DFT results

[r2SCAN on r2SCAN+rVV10 geometries] amorphous SiBCN with 8 at.% H (Si₂₈B₂₄N₅₄C₈H₁₀ model), reaction Si-N + H2O → Si-OH + H-N of one molecule with one Si-N bond, one typical site with d(Si–N) = 1.74 Å, CN(attacked Si) = 4 N, CN(leaving N) = 1 B + 2 Si, angles at N = 116° and 121° to this bond (remark: the same calculation in r2SCAN+rVV10 missed its lab check on reaction energies; the glass is a bond-switching model; other bonds change too; this glass's gap and easiest reactions may be those of defects; the attacked bond doesn't fully break): energy of reaction from the separated gas molecule and glass, negative when energetically favored = 0.90 eV
[a collision-limit estimate on PBE0-D3(BJ) with Lindemann falloff] gas-phase reaction Pt(MeCp)(CH3)3 → Pt(MeCp)(CH3)2 + CH3 (remark: not checked against measurements): upper bound on the rate constant as log10(k/s⁻¹), 300 °C, 100 Pa N₂ = -0.4